| compound | symmetry | case | method | remark | result | measured |
|---|---|---|---|---|---|---|
| trigonal GaCCl | P-3m1 | sheet, layer number N = 1 | LDA | - | energy of formation -0.2 eV per atom | - |
| ScInAl2N4 | P3m1 | neutral Sc-on-Al antisite (site 2 of 2), 32-atom cell | PBEsol | - | calculated widest gap near the Fermi level 1.626 eV; calculated gap between filled and empty levels 1.626 eV | - |
| MoPt2-type VPt2(010) surface | - | d_slab = 5.7 Å | PBE | - | surface energy 2.7 J/m² | - |
| cubic Hf4CN3 | Pm-3m | neutral missing hafnium atom (next to 6 N), supercell size: 32 atoms | r²SCAN | - | mean outward shift of the defect site's first shell of neighbours 0.092 Å; largest shift of a host atom 0.092 Å | - |
| orthorhombic WMo3Te8 | Pmm2 | neutral missing tellurium atom (site 2 of 4), relative to the pure elements, supercell of 24 atoms | optB88-vdW | doubtful: it includes the strain energy of another functional's geometry | defect formation energy 2.7 eV | - |
| rock-salt AgCl | Fm-3m | neutral missing chlorine atom, 32-atom supercell, Ag-rich conditions | MACE-MPA-0+D3(BJ) (machine-learned potential) | doubtful | defect formation energy 0.9 eV | - |
| tetragonal RuAl2 | I4/mmm | gold-on-ruthenium substitution, substituted fraction x = 1/9 | LDA | doubtful: it includes the strain energy of another functional's geometry | substitution energy 1.7 eV | - |
| monoclinic MgSiO3 | C2/m | - | PBEsol | - | density 3.325 g/cm³; mean distance to the nearest neighbour 1.704 Å; lattice constant a 12.53 Å; lattice constant b 2.902 Å; lattice constant c 5.607 Å; β of the conventional cell 100.3 ° | MgSiO3 (enstatite (orthorhombic), Pbca): density = 3.18 g/cm³ (293 K) |
| monoclinic Hf2ZrS6 | C2/m | - | PBE+D3(BJ) | - | hole mass (harmonic mean over directions) 0.638 m_e | - |
| rhombohedral PbBi2ZrO6 | R3 | neutral lead on the bismuth site (site 2 of 2), relative to the pure elements, supercell of 30 atoms | WC | doubtful: it includes the strain energy of another functional's geometry | defect formation energy 0.6 eV | - |
| tetragonal ScGaAlN3 | I4mm | mercury-on-aluminum substitution, (001)-oriented, in-plane biaxial strain of -2%, 1 of 5 sites doped | PBE | doubtful: the moment doesn't fit the electron count, so bands are partly filled on this k-mesh | net spin moment of the cell 0.889 μB; largest spin moment on one atom 0.114 μB | - |
| monoclinic CdMg2ZnS3Se | Cm | - | PBEsol | - | energy of formation -1.0 eV per atom | - |
| tetragonal Cu2AlGaSe4 | I-4 | neutral gallium on the aluminum site, relative to the pure elements, supercell of 40 atoms | MACE-MPA-0+D3(BJ) (machine-learned potential) | - | defect formation energy 0.5 eV | - |
| monoclinic InAlO3 | C2/m | - | PBE | - | mean electron mass 0.26 electron masses | - |
| orthorhombic CoNiSi2(010) surface | Pmc21 | d_slab = 5.8 Å | PBEsol | - | density of states within about 0.2 eV of the Fermi level 0.756 states/eV per atom | - |
| rhombohedral Sn2GeSi(11-20) surface | R3m | 4.2 Å thick hydrogen-passivated film | r²SCAN | - | calculated smallest direct gap 2.043 eV | - |